Al5GaP3As3 in P3m1
functional: rev-vdW-DF2
calculated band-gap energy: 1.24 eV